As2S3 in P-1, two-dimensional structure, N = 2 layers by DFT-LDA -> electron affinity χ 3.9 eV
GeSi5N8 in Pm, neutral Si vacancy (site 1 of 5), 28-atom cell by DFT (PBEsol) (remark: doubtful: the moment doesn't fit the electron count, so bands are partly filled on this k-mesh) -> net spin magnetisation per cell 3.754 Bohr magnetons, max. atomic spin moment ms 0.621 Bohr magnetons